Compound; Symmetry; Functional; Result
AcMg2NbN4; Pmn21, #31; HSE06; computed Eg 3.04 eV
Au2ZnGa; P4/mmm, #123; r2SCAN; "Au-5d N(EF) per eV per Au atom 0.075; Zn-3d N(EF) per eV per Zn atom 0.006; Ga-4s N(EF) per eV per Ga atom 0.16; Ga-4p N(EF) per eV per Ga atom 0.29"
Hf2ZrPd3; P4/mmm, #123; r2SCAN; V/N 18.4 A^3/atom
Y5MgAl3; P63/mcm; r2SCAN; computed Eg 0.00 eV
La4O4(PO4)Cl; Pmn21; r2SCAN; "electron DOS effective mass 1.4 m₀; effective DOS Nc (T = 300 K) 4e+19 cm^-3; energy difference between the first and second conduction bands 0.12 eV; hole effective mass mh* 2.7 m₀; mh* (DOS) 2.9 m₀; Nv at 300 K 1.2e+20 cm^-3"
Y4TeSe3; Pm-3m, #221; r2SCAN+rVV10; "interband imaginary permittivity ε″ at 3 eV 1.2; interband imaginary permittivity ε″ at 5 eV 6.9"
Nb8Ni; I4/mmm, #139; r2SCAN; "minimum Nb–Ni interatomic distance 2.77 Å; Nb–Nb nearest-neighbor distance 2.79 Å"
LaCuSn; F-43m, #216; r2SCAN; "tin 5s occupation number per atom 1.4; normalized first moment of the occupied Sn 5s projected density of states about EF -7.13 eV; tin 5p occupation number per atom 3.1; normalized first moment of the occupied Sn 5p projected density of states about EF -1.80 eV"